First-principles data

a fit to the RPA's screening (on r2SCAN's bands) gives Cs2BaMgH6 in Fm-3m a screening parameter of 1.17 Å⁻¹.
hybrid DFT (HSE06) predicts that Ga8Ti7WO28 in P1 (remark: the magnetic order is undecided) has a net spin moment of 0.05 Bohr magnetons per atom.
DFT (r2SCAN) predicts that a neutral Ni vacancy in Ta2Nb2Ni2Pt3 in Cmmm has a vacancy-induced Δμ_tot of 0.00 Bohr magnetons.
r2SCAN+rVV10 gives Rb4CaY2HfO8 in Cmce a ΔHf of -2.94 eV per atom.
DFT (r2SCAN) gives PdTi2AsTe2 in R-3m a volumetric mass density of 7.23 g/cm³, an energy relative to competing phases of 114 meV per atom, a cohesive energy of 4.19 eV per atom and a DOS(EF) of 0.72 per eV per atom.
hybrid DFT (HSE06) predicts that Ba2CaSnTe4 in Cm has a net spin moment of 0.00 Bohr magnetons per atom.
r2SCAN+D4 gives LiSb4Te4 in P-3m1 a bulk elastic modulus of 35 GPa.
DFT (r2SCAN) gives MgCo2Ge in Fm-3m a ΔHf of -0.04 eV per atom.
hybrid DFT (HSE06) gives MgBeTe2 in Pmc21 a theoretical direct band gap of 3.12 eV and a theoretical energy gap including spin-orbit interaction of 2.85 eV.
DFT (r2SCAN) predicts that the (211) face of tetragonal spinel iron(II) chromite has a γ_surf of 1.60 J/m².
learned potential, on a structure that it relaxed and DFT didn't predicts that the (10-10) face of Pd3Pt3SiBi2 in P-62m (slab: large) has a ΔE_O* (MLFF energy and relaxation, not DFT-relaxed) of 1.90 eV, an OH adsorption energy from a machine learning potential (structure relaxed with that potential, not DFT) of 0.59 eV and an adsorption energy difference (O minus OH) from a machine-learning interatomic potential at its own optimized geometry without DFT reoptimization of 1.31 eV.
r2SCAN+D3 predicts that OsBr3 in P63/mcm (remark: the magnetic order is undecided) has a highest magnetic moment on any atom of 0.11 Bohr magnetons, a saturation magnetisation μ_0M_s of 0.02 T, an unsigned degree of spin polarisation at EF of 35 % and an energy advantage of parallel spin alignment over the best alternative arrangement of 2 meV per magnetic atom.
DFT (r2SCAN) predicts that Ti9Si12Se2S in Pmmn has a ΔHf of -0.76 eV per atom.
DFT (r2SCAN) gives a dilute Cu solute in HfZr5N4 in C2/m an enthalpy of solution of Cu of 1.78 eV, an E_sol(Cu) at the solubility limit of 2.20 eV, a Cu-induced volume change per dopant atom of 11.4 Å³ and a heat of solution at saturation minus that from the element of 0.42 eV.
DFT (r2SCAN) predicts that PdPtSe2 in P42/m has a net spin moment of 0.00 Bohr magnetons per atom.
DFT (r2SCAN) gives BaLaAuZnSi2 in P3m1 an average energy of a set of vacancies of 1.64 eV.